1. H-terminated Ge(111) (one H per surface Ge atom), etch step (*Ge)SiBr3 + HCl(g) → *GeH + SiBr3Cl(g) (HCl breaking the last Si-Ge back bond), 1.25 nm² supercell: r2SCAN+rVV10 (remark: this method missed its lab check on barriers) E_act (adsorbed reactants → TS) 2.05 eV, transition-state energy relative to the separated reactants 1.84 eV, backward activation energy E_a,b (adsorbed products as reference) 2.39 eV, overall activation barrier including desorption (largest uphill energy difference from any state to a later one) 2.05 eV
2. Si(100)-(2×1), with one H on each dimer atom, etch step (*Si)2(*SiH)Si• + CH3Cl(g) → (*Si)2(*SiH)SiCl + CH3(g) (the dangling bond taking Cl from CH3Cl), 1.18 nm² cell: HSE06-D3(BJ)//r2SCAN+rVV10 with a CCSD(T) cluster correction (remark: this method missed its lab check on barriers; semilocal DFT tends to lower or remove radicals' barriers) E_act (adsorbed reactants → TS) 0.58 eV, transition-state energy relative to the separated reactants 0.32 eV, backward activation energy E_a,b (adsorbed products as reference) 0.94 eV, overall activation barrier including desorption (largest uphill energy difference from any state to a later one) 0.58 eV